First-principles data

r2SCAN run on Tl2Cu2ZrSe4 in C2/m finished: volume = 24 Å³/atom
r2SCAN run on Ca3Ni2Sn3 in Cmcm finished: volume = 23 Å³/atom
r2SCAN run on Zn3Al5 in P-1 finished: volume = 16 Å³/atom
r2SCAN run on Fe2Pd8Te in C2/m finished: volume = 15 Å³/atom
r2SCAN run on La4RhPt2 in C2/m finished: volume = 29 Å³/atom
r2SCAN+rVV10 run on TlCuThTe3 in Cmcm finished: volume = 32 Å³/atom
r2SCAN run on K2MgHF3 in Immm finished: volume = 15 Å³/atom
r2SCAN run on La3PdIn5 in P-62m finished: volume = 27 Å³/atom
r2SCAN+U run on Ca2AgNi2V3O12 in I41/acd finished: volume = 12 Å³/atom
r2SCAN run on Sc4RhPt2 in R-3m finished: volume = 19 Å³/atom
r2SCAN+rVV10 run on Na2RuBr6 in P21/c finished: volume = 27 Å³/atom
r2SCAN run on YAg3S3 in R-3 finished: volume = 21 Å³/atom
r2SCAN run on Sr6Sn2N in P-3m1 finished: volume = 32 Å³/atom
r2SCAN run on Pu2Rh3Si in R-3m finished: volume = 17 Å³/atom
r2SCAN+rVV10 run on Tl2POF5 in I4mm finished: volume = 16 Å³/atom
r2SCAN run on Ca3Ga4Ge6 in C2/m finished: volume = 21 Å³/atom